Simulation summary

| formula | symmetry | functional | formation energy from the elements [eV per atom] | lab value |
|---|---|---|---|---|
| zirconium silicate | P2$_1$2$_1$2, orthorhombic | MACE-MPA-0 (machine-learned potential) | -2.95 | ZrSiO4 (phase not stated): formation enthalpy -484 kcal/mol (298 K) |
| InGaN2 | P3m1 | MACE-MPA-0 (machine-learned potential) | -0.18 | - |